We ran MACE-MPA-0 (machine-learned potential) on Al2AsP (11-20) (space group P3m1, No. 156) (9.9 Å film) and found that its surface energy γ is 0.65 J m⁻².
We ran SevenNet-l3i5 (machine-learned potential) on the (10-10) surface of Al5GaN6 (space group P31m) (9.4 Å film) and found that its surface energy γ is 2.22 J m⁻².
When the (11-20) surface of TaWCO (space group P3m1) (7.6 Å film) is calculated with DFT-PBE, the surface energy γ is 1.07 J m⁻².
When GaAgCs2Cl6 (11-20) (space group P-3m1, No. 164) (11.1 Å film) is calculated with MACE-MPA-0 (machine-learned potential), the surface energy γ is 0.13 J m⁻².
When the (100) surface of CoPdGeSi (space group P21) (9.4 Å film) is calculated with DFT-PBE (remark: doubtful: it includes the strain energy of another functional's geometry), the surface energy γ is 0.85 J m⁻².
We ran DFT (LDA) on Ni3Nb (1 0 0) (space group Pmmn, No. 59) (4.2 Å film) (remark: doubtful: it includes the strain energy of another functional's geometry) and found that its surface energy γ is 2.62 J m⁻².
We ran revPBE on IrRu (11-20) (space group P-6m2, No. 187) (9.5 Å film) (remark: doubtful: it includes the strain energy of another functional's geometry) and found that its surface energy γ is 3.13 J m⁻².
When Pt2Si3 (0001) (space group P63/mmc, No. 194) (18.2 Å film) is calculated with PET-MAD-S 1.6 (machine-learned potential), the surface energy γ is 1.16 J m⁻².
When Ni2GeSi (1 0 0) (space group Pmn21, No. 31) (8.4 Å film) is calculated with DFT (LDA) (remark: doubtful: it includes the strain energy of another functional's geometry), the surface energy γ is 2.07 J m⁻².
When BiPd2Sb (11-20) (space group P-6m2, No. 187) (8.4 Å film) is calculated with MACE-MPA-0 (machine-learned potential), the surface energy γ is 0.67 J m⁻².
We ran PET-MAD-S 1.6 (machine-learned potential) on PbK2SiTe4 (0 1 0) (space group C2/m, No. 12) (6.3 Å film) and found that its surface energy γ is 0.17 J m⁻².
We ran DFT-PBEsol on MoW (0 0 1) (space group Imma, No. 74) (4.4 Å film) and found that its surface energy γ is 3.19 J m⁻².
We ran MEAM (force field) on L10 PdNi (1 1 0) (9.4 Å film) and found that its surface energy γ is 1.72 J m⁻².
We ran DFT-PBEsol on YNaS2 (11-20) (space group R-3m, No. 166) (9.8 Å film) and found that its surface energy γ is 0.93 J m⁻².
Experimentally, ZrO2 (tetragonal, P42/nmc) has a mean surface energy of 0.9 J/m² (powder, nanostructure, surface enthalpy, nanocrystalline, area from XRD crystallite size, oxide melt solution calorimetry). When the (100) surface of ZrO2 (space group P42/nmc) (10.8 Å film) is calculated with DFT-PBE (remark: doubtful: it includes the strain energy of another functional's geometry), the surface energy γ is 0.94 J m⁻².
We ran DFT-PBE on D022 Pd3Nb (1 0 0) (space group I4/mmm, No. 139) (5.8 Å film) (remark: doubtful: it includes the strain energy of another functional's geometry) and found that its surface energy γ is 2.05 J m⁻².